Computed values

Crystal	Symmetry	System	Method	Remark	Result
AlTi	P4/mmm	cleavage on the (101) plane, L1₀-ordered, cleavage between atomic layers 1.42 Å apart, exposing titanium and aluminum on each side	r2SCAN meta-GGA	r2SCAN probably overstates the clean faces' magnetism	decohesion energy without relaxation at a separation of 0.15 Å beyond the equilibrium interplanar spacing 0.098 J/m²; decohesion energy without relaxation at a separation of 0.3 Å beyond the equilibrium interplanar spacing 0.343 J/m²; decohesion energy without relaxation at a separation of 0.45 Å beyond the equilibrium interplanar spacing 0.606 J/m²; decohesion energy without relaxation at a separation of 0.6 Å beyond the equilibrium interplanar spacing 0.959 J/m²; decohesion energy without relaxation at a separation of 0.69 Å beyond the equilibrium interplanar spacing 1.182 J/m²; decohesion energy without relaxation at a separation of 0.8 Å beyond the equilibrium interplanar spacing 1.456 J/m²
Rh	Fm-3m	cleavage through a sheet of interstitial F in the (111) plane, F areal density 4.0 nm⁻², i.e. 1 per 4 in-plane primitive cells, uncharged cell, interlayer spacing 2.19 Å at the cut	r2SCAN meta-GGA	r2SCAN probably overstates the clean faces' magnetism	decohesion energy without relaxation at a separation of 0.25 Å beyond the equilibrium interplanar spacing 0.251 J/m²; decohesion energy without relaxation at a separation of 0.38 Å beyond the equilibrium interplanar spacing 0.475 J/m²; decohesion energy without relaxation at a separation of 0.45 Å beyond the equilibrium interplanar spacing 0.598 J/m²; decohesion energy without relaxation at a separation of 0.65 Å beyond the equilibrium interplanar spacing 0.922 J/m²; decohesion energy without relaxation at a separation of 0.9 Å beyond the equilibrium interplanar spacing 1.253 J/m²; decohesion energy without relaxation at a separation of 1.4 Å beyond the equilibrium interplanar spacing 1.690 J/m²
P	Cmce	cleavage on the (010) plane, black-P (A17) type, a < c < b, cut between atomic planes 3.22 Å apart	r²SCAN+rVV10	-	decohesion energy without relaxation at a separation of 0.15 Å beyond the equilibrium interplanar spacing 0.009 J/m²; decohesion energy without relaxation at a separation of 0.3 Å beyond the equilibrium interplanar spacing 0.030 J/m²; decohesion energy without relaxation at a separation of 0.45 Å beyond the equilibrium interplanar spacing 0.059 J/m²; decohesion energy without relaxation at a separation of 0.6 Å beyond the equilibrium interplanar spacing 0.091 J/m²; decohesion energy without relaxation at a separation of 0.64 Å beyond the equilibrium interplanar spacing 0.100 J/m²; decohesion energy without relaxation at a separation of 0.8 Å beyond the equilibrium interplanar spacing 0.135 J/m²
Cu	Fm-3m	cleavage through a sheet of Bi on Cu sites in the (111) plane, Γ_Bi = 18.09 nm⁻² (1 per primitive 2D cell), cell charge q = 0, cleaved between atomic planes spaced by 2.06 Å	r2SCAN meta-GGA	the guests by themselves already part the crystal	decohesion energy without relaxation at a separation of 2.2 Å beyond the equilibrium interplanar spacing 0.795 J/m²; unrelaxed W_sep at large separation 0.958 J/m²
O2Sn	P4_2/mnm	cleavage on the (110) plane, structure type: rutile, bulk interlayer distance at the cut: 0.75 Å, termination: O on each side	r2SCAN meta-GGA	-	decohesion energy without relaxation at a separation of 1.4 Å beyond the equilibrium interplanar spacing 2.723 J/m²; decohesion energy without relaxation at a separation of 1.9 Å beyond the equilibrium interplanar spacing 3.087 J/m²; decohesion energy without relaxation at a separation of 2.6 Å beyond the equilibrium interplanar spacing 3.307 J/m²; decohesion energy without relaxation at a separation of 3.6 Å beyond the equilibrium interplanar spacing 3.412 J/m²; unrelaxed W_sep at large separation 3.465 J/m²
NTi	Fm-3m	cleavage through a sheet of interstitial C in the (100) plane, 2.79 C/nm² (1 per 4 in-plane primitive cells), charge-neutral cell, cleaved between planes 2.12 Å apart, Ti and N in the outermost layer of both faces	r2SCAN meta-GGA	-	decohesion energy without relaxation at a separation of 0.25 Å beyond the equilibrium interplanar spacing 0.384 J/m²; decohesion energy without relaxation at a separation of 0.37 Å beyond the equilibrium interplanar spacing 0.677 J/m²; decohesion energy without relaxation at a separation of 0.45 Å beyond the equilibrium interplanar spacing 0.875 J/m²; decohesion energy without relaxation at a separation of 0.65 Å beyond the equilibrium interplanar spacing 1.331 J/m²; decohesion energy without relaxation at a separation of 0.9 Å beyond the equilibrium interplanar spacing 1.772 J/m²; decohesion energy without relaxation at a separation of 1.4 Å beyond the equilibrium interplanar spacing 2.289 J/m²
Ir	Fm-3m	cleavage through a sheet of Si on Ir sites in the (111) plane, Si areal density 3.91 nm⁻², i.e. 1 per 4 in-plane primitive cells, uncharged cell, interlayer spacing 2.22 Å at the cut	r2SCAN meta-GGA	-	unrelaxed W_sep at large separation 4.796 J/m²
BeCu	Pm-3m	cleavage on the (110) plane, both surfaces Cu–Be terminated, initial interplanar distance 1.89 Å at the cleavage plane	r2SCAN meta-GGA	-	decohesion energy without relaxation at a separation of 1.4 Å beyond the equilibrium interplanar spacing 3.048 J/m²; decohesion energy without relaxation at a separation of 1.9 Å beyond the equilibrium interplanar spacing 3.558 J/m²; decohesion energy without relaxation at a separation of 2.6 Å beyond the equilibrium interplanar spacing 3.783 J/m²; decohesion energy without relaxation at a separation of 3.6 Å beyond the equilibrium interplanar spacing 3.880 J/m²; unrelaxed W_sep at large separation 3.911 J/m²
MoSi2	I4/mmm	cleavage through a sheet of Al on Si sites in the (001) plane, C11b-type structure, Al coverage 2.44 nm⁻² (1 per 4 in-plane primitive cells), neutral supercell, cut across a 1.33 Å interplanar gap, both faces Si-terminated	r2SCAN meta-GGA	-	decohesion energy without relaxation at a separation of 0.25 Å beyond the equilibrium interplanar spacing 0.369 J/m²; decohesion energy without relaxation at a separation of 0.45 Å beyond the equilibrium interplanar spacing 0.961 J/m²; decohesion energy without relaxation at a separation of 0.61 Å beyond the equilibrium interplanar spacing 1.495 J/m²; decohesion energy without relaxation at a separation of 0.65 Å beyond the equilibrium interplanar spacing 1.629 J/m²; decohesion energy without relaxation at a separation of 0.9 Å beyond the equilibrium interplanar spacing 2.443 J/m²; decohesion energy without relaxation at a separation of 1.4 Å beyond the equilibrium interplanar spacing 3.706 J/m²
Ru	P63/mmc	cleavage through a sheet of Co on Ru sites in the (0001) plane, 3.95 Co per nm² or 1 per 4 primitive cells of the plane, neutral cell, cut between atomic planes 2.13 Å apart	r2SCAN meta-GGA	-	decohesion energy without relaxation at a separation of 2.2 Å beyond the equilibrium interplanar spacing 5.083 J/m²; unrelaxed W_sep at large separation 5.574 J/m²
CeO2	Fm-3m	cleavage on the (110) plane, CaF2-type, interlayer spacing of 1.92 Å at the cleavage plane, mixed Ce–O termination on both faces	r2SCAN meta-GGA	-	decohesion energy without relaxation at a separation of 0.15 Å beyond the equilibrium interplanar spacing 0.099 J/m²; decohesion energy without relaxation at a separation of 0.3 Å beyond the equilibrium interplanar spacing 0.330 J/m²; decohesion energy without relaxation at a separation of 0.45 Å beyond the equilibrium interplanar spacing 0.619 J/m²; decohesion energy without relaxation at a separation of 0.52 Å beyond the equilibrium interplanar spacing 0.761 J/m²; decohesion energy without relaxation at a separation of 0.6 Å beyond the equilibrium interplanar spacing 0.923 J/m²; decohesion energy without relaxation at a separation of 0.8 Å beyond the equilibrium interplanar spacing 1.308 J/m²
NbAl3	I4/mmm	cleavage on the (101) plane, D022 structure, cut between atomic planes 0.87 Å apart, with Al outermost on both sides	r2SCAN meta-GGA	r2SCAN probably overstates the clean faces' magnetism	decohesion energy without relaxation at a separation of 1.05 Å beyond the equilibrium interplanar spacing 2.382 J/m²; decohesion energy without relaxation at a separation of 1.4 Å beyond the equilibrium interplanar spacing 3.140 J/m²; decohesion energy without relaxation at a separation of 1.9 Å beyond the equilibrium interplanar spacing 3.848 J/m²; decohesion energy without relaxation at a separation of 2.6 Å beyond the equilibrium interplanar spacing 4.338 J/m²; decohesion energy without relaxation at a separation of 3.6 Å beyond the equilibrium interplanar spacing 4.595 J/m²; unrelaxed W_sep at large separation 4.704 J/m²
Cu3Sn	Pmmn	cleavage on the (001) plane, D0a structure, axes b < c < a, cut between atomic planes 1.51 Å apart, with Sn outermost on both sides	r2SCAN meta-GGA	-	decohesion energy without relaxation at a separation of 0.15 Å beyond the equilibrium interplanar spacing 0.052 J/m²; decohesion energy without relaxation at a separation of 0.3 Å beyond the equilibrium interplanar spacing 0.184 J/m²; decohesion energy without relaxation at a separation of 0.45 Å beyond the equilibrium interplanar spacing 0.350 J/m²; decohesion energy without relaxation at a separation of 0.51 Å beyond the equilibrium interplanar spacing 0.420 J/m²; decohesion energy without relaxation at a separation of 0.6 Å beyond the equilibrium interplanar spacing 0.525 J/m²; decohesion energy without relaxation at a separation of 0.8 Å beyond the equilibrium interplanar spacing 0.752 J/m²
Pt	Fm-3m	cleavage on the (311) plane, cut across the 1.19 Å interlayer gap	r2SCAN meta-GGA	a lower, probably false magnetic state was set aside	decohesion energy without relaxation at a separation of 1.05 Å beyond the equilibrium interplanar spacing 2.345 J/m²; decohesion energy without relaxation at a separation of 1.4 Å beyond the equilibrium interplanar spacing 3.007 J/m²; decohesion energy without relaxation at a separation of 1.9 Å beyond the equilibrium interplanar spacing 3.640 J/m²; decohesion energy without relaxation at a separation of 2.6 Å beyond the equilibrium interplanar spacing 4.089 J/m²; decohesion energy without relaxation at a separation of 3.6 Å beyond the equilibrium interplanar spacing 4.301 J/m²; unrelaxed W_sep at large separation 4.356 J/m²